DFT results

With r2SCAN, we obtain for an O vacancy holding one H in amorphous In-Ga-Zn oxide (In:Ga:Zn = 2:3:1) (Fermi level at the conduction band minimum, against ½O2 and ½H2) (remark: a learned potential made the glass; not checked against measurements; some of its traps are shallow in r2SCAN, and may ionise in a larger cell) a SD of E<sub>form</sub> over sites (charge state -1) of 0.58 eV.

With HISS, we obtain for an O vacancy holding one H in amorphous InGaZnO4 (Fermi level at the conduction band minimum, against ½O2 and ½H2) (remark: a learned potential made the glass; not checked against measurements; some of its traps are shallow in r2SCAN, and may ionise in a larger cell) a SD of E<sub>form</sub> over sites (charge state -1) of 0.47 eV.

With HSE06, we obtain for N on O's site in amorphous In-Ga-Zn oxide (In:Ga:Zn = 2:1:1) (Fermi level at the conduction band minimum, against ½N2 and ½O2) (remark: a learned potential made the glass; not checked against measurements, and a related check on crystals missed) a SD of E<sub>form</sub> over sites (charge state +1) of 0.42 eV and a SD of E<sub>form</sub> over sites (charge state -1) of 0.26 eV.

With HISS, we obtain for V_O in amorphous In-Ga-Zn-O (In:Ga:Zn = 3:2:1 at. ratio) (Fermi energy at E<sub>C</sub>, chemical potential set by ½O<sub>2</sub>) (remark: a learned potential made the glass; not checked against measurements; some of its traps are shallow in r2SCAN, and may ionise in a larger cell) a SD of E<sub>form</sub> over sites (charge state 0) of 0.43 eV.

Calculations on interstitial oxygen in amorphous indium gallium zinc oxide (In:Ga:Zn = 2:1:2) (Fermi energy at E<sub>C</sub>, chemical potential set by ½O<sub>2</sub>) with r2SCAN (remark: a learned potential made the glass; not checked against measurements, and a related check on crystals missed) yield a SD of E<sub>form</sub> over sites (charge state 0) of 0.18 eV and a SD of E<sub>form</sub> over sites (charge state -2) of 0.32 eV.